Calculated properties

Formula & Space group & Theory & θ$_{D}$ from elastic constants [K] \\
\hline
Nb2Co2GaBi & I-42d & PBEsol & 376.6 \\
triclinic Ag$_{4}$TeS$_{7}$ & P1, triclinic & r²SCAN & 181.4 \\
rhombohedral Al$_{7}$NP$_{3}$As$_{3}$ & R3m, rhombohedral & PBEsol & 351.2 \\
RhCu2In & P4/mmm & PBEsol & 362.8 \\
tetragonal NbIrCo$_{2}$ & P4/mmm, tetragonal & N12 & 469.1 \\
orthorhombic Hf$_{2}$ZrTiO$_{8}$ & Imm2, orthorhombic & PBEsol & 545.9 \\
cubic CoGaSn & F-43m, cubic & PBEsol & 308.6 \\
Ta4Pd & Fmmm & PBEsol & 239.6 \\
tetragonal Mg$_{2}$NbIn & P4/mmm, tetragonal & HSE06 & 405.4 \\
Cs2KYNb2O8 & P3m1 & PBEsol & 291.3 \\
monoclinic BiAlPAs & Cc, monoclinic & HSE06 & 232.4 \\
orthorhombic SnPb$_{3}$STe$_{3}$ & Pmm2, orthorhombic & r²SCAN & 155.1 \\